With rev-vdW-DF2, we obtain for the RhCl3 + Zn → RhCl2 + ZnCl reaction with all species adsorbed on Rh(111) (remark: this method missed its lab check) an activation barrier from the separately adsorbed reactants of 0.08 eV.
With optB88-vdW//rev-vdW-DF2, we obtain for the reaction Si2H6* + F* → SiH3SiH2* + HF* on Si-terminated tetragonal MoSi2(112) (remark: the same calculation in rev-vdW-DF2 missed its lab check; a lower path, on which other bonds change too, may exist) an activation barrier from the separately adsorbed reactants of 1.98 eV.
Calculations on the reaction TiCpCl3* + Si* → TiCpCl2* + SiCl* on Si-terminated C54-TiSi2(111) with optB88-vdW//rev-vdW-DF2 (remark: the same calculation in rev-vdW-DF2 missed its lab check; the surface itself rearranges; the barrier may be too low, as DFT didn't follow the whole path; DFT didn't follow the whole path; the saddle is mainly another motion than the bond's breaking) yield an activation barrier from the separately adsorbed reactants of 0.64 eV.
With optB88-vdW//rev-vdW-DF2, we obtain for the reaction Mo((CH3)3CN)2* + O* → Mo(CH3C(CH2)(CH3)N)((CH3)3CN)* + OH* on Mo(110) (remark: the same calculation in rev-vdW-DF2 missed its lab check; a ligand is bound by another atom than usual) an activation barrier from the separately adsorbed reactants of 1.42 eV.
With rev-vdW-DF2, we obtain for the reaction CH2CHCH2O* + O* → CH2CHCHO* + OH* on Cu(111) (remark: this method missed its lab check) an activation barrier from the separately adsorbed reactants of 0.75 eV.
Calculations on SiCH3* + H* → CH4* + Si* on NiSi (111), mixed Ni–Si terminated surface with optB88-vdW//rev-vdW-DF2 (remark: the same calculation in rev-vdW-DF2 missed its lab check) yield an activation barrier from the separately adsorbed reactants of 2.30 eV.
With optB88-vdW//rev-vdW-DF2, we obtain for the reaction Ru(CH2CHCH2)2(cod)* + O* → Ru(CH2CHCH2)(CH2CCH2)(cod)* + OH* on Ru(0001) (cod: 1,5-cyclooctadiene) (remark: the same calculation in rev-vdW-DF2 missed its lab check) an activation barrier from the separately adsorbed reactants of 1.48 eV.
With rev-vdW-DF2, we obtain for the Al(C2H5)2* + TaCl5* → Al(C2H5)2Cl* + TaCl4* step on the (110) surface of Al3Ta with Al termination (remark: this method missed its lab check; the top lies below the separated reactants or products) an activation barrier from the separately adsorbed reactants of -0.01 eV.
Calculations on the WCl5 + Si → WCl4 + SiCl reaction with all species adsorbed on W(110) with rev-vdW-DF2 (remark: this method missed its lab check; a lower minimum lies just before the saddle; only an estimate, as no saddle converged) yield an activation barrier from the separately adsorbed reactants of 0.76 eV.
With RPBE//rev-vdW-DF2, we obtain for the Ir(CH2CHCH2)(CO)3 + O → Ir(CH2CHCH2)(CO)2 + CO2 reaction with all species adsorbed on Ir(211) (remark: a lower path, on which other bonds change too, may exist; the barrier may be far too high, as the path may not begin at the reactant's lowest pose; only an estimate, as no saddle converged) an activation barrier from the separately adsorbed reactants of 1.74 eV.
Calculations on the reaction CoCl* + H* → Co* + HCl* on Co/Si-terminated CoSi2(110) with r2SCAN+rVV10//rev-vdW-DF2 (remark: the same calculation in rev-vdW-DF2 missed its lab check) yield an activation barrier from the separately adsorbed reactants of 0.93 eV.
Calculations on the reaction CH3CH(CH2)NC* + O* → CH3C(CH2)NC* + OH* on Ni(111) with rev-vdW-DF2 (remark: this method missed its lab check) yield an activation barrier from the separately adsorbed reactants of 0.93 eV.
With r2SCAN+rVV10//rev-vdW-DF2, we obtain for the reaction N2H4* + F* → NH2NH* + HF* on N/Ti-terminated TiN(100) (remark: the same calculation in rev-vdW-DF2 missed its lab check; freeing the products takes more than this barrier; only an estimate, as no saddle converged; a reactant or product has no intact minimum) an activation barrier from the separately adsorbed reactants of 1.27 eV.
With rev-vdW-DF2, we obtain for the reaction CoCp(CO)2* + H* → Co(CO)2* + CpH* on Al/Co-terminated CoAl(110) (remark: this method missed its lab check; the program warned about an electronic state; only an estimate, as no saddle converged) an activation barrier from the separately adsorbed reactants of 1.45 eV.
With rev-vdW-DF2, we obtain for the elementary step NH3* + Br* ⟶ NH2* + HBr* on Al-terminated γ-phase TiAl(110) (remark: this method missed its lab check; a lower minimum lies just before the saddle) an activation barrier from the separately adsorbed reactants of 1.48 eV.
With RPBE//rev-vdW-DF2, we obtain for the reaction Ni(dmap)* + H* → Ni* + Hdmap* on Al/Ni-terminated NiAl(110) (Hdmap: 1-dimethylamino-2-propanol, dmap: 1-dimethylamino-2-propoxide) an activation barrier from the separately adsorbed reactants of 1.86 eV.
With r2SCAN+rVV10//rev-vdW-DF2, we obtain for AlI3* + ScI3* -> AlI4* + ScI2* on Al/Sc-terminated Al3Sc (111) (remark: the same calculation in rev-vdW-DF2 missed its lab check; the barrier may be too low, as DFT didn't follow the whole path; only an estimate, as no saddle converged; the top lies below the separated reactants or products) an activation barrier from the separately adsorbed reactants of 0.99 eV.
With rev-vdW-DF2, we obtain for the reaction SiCH3* + H* → CH4* + Si* on Co/Si-terminated CoSi(100) (remark: this method missed its lab check) an activation barrier from the separately adsorbed reactants of 1.63 eV.
Calculations on the reaction SiCH3* + H* → CH4* + Si* on Si-terminated MnP-type RhSi(011) (axes b < a < c) with optB88-vdW//rev-vdW-DF2 (remark: the same calculation in rev-vdW-DF2 missed its lab check) yield an activation barrier from the separately adsorbed reactants of 1.82 eV.
With optB88-vdW//rev-vdW-DF2, we obtain for the reaction TiBr4* + Si* → TiBr3* + SiBr* on Si-terminated TiSi(210) (axes b < c < a) (remark: the same calculation in rev-vdW-DF2 missed its lab check) an activation barrier from the separately adsorbed reactants of 0.55 eV.
With rev-vdW-DF2, we obtain for IrF2* + H* → IrF* + HF* on the Si-terminated IrSi(011) surface (b < a < c) (remark: this method missed its lab check; an earlier saddle may be higher) an activation barrier from the separately adsorbed reactants of 0.10 eV.
With RPBE//rev-vdW-DF2, we obtain for NbCl* + H* → Nb* + HCl* on an Si-terminated NbSi2(10-12) slab an activation barrier from the separately adsorbed reactants of 2.78 eV.
Calculations on the reaction IrH(PF3)4* + H* → Ir(PF3)4* + H2* on Al/Ir-terminated IrAl(110) with optB88-vdW//rev-vdW-DF2 (remark: the same calculation in rev-vdW-DF2 missed its lab check; only an estimate, as no saddle converged) yield an activation barrier from the separately adsorbed reactants of 2.10 eV.
Calculations on the reaction H2O* + I* → HI* + OH* on Si-terminated PtSi(011) (axes b < a < c) with RPBE//rev-vdW-DF2 yield an activation barrier from the separately adsorbed reactants of 0.62 eV.
Calculations on the elementary step Ru(CH3)F4(ads) + H(ads) → RuF4(ads) + CH4(ads) on the Al-terminated (100) surface of RuAl with RPBE//rev-vdW-DF2 (remark: the saddle is only one stage's, and another may be higher; a much lower path may exist; DFT didn't follow the whole path) yield an activation barrier from the separately adsorbed reactants of 1.46 eV.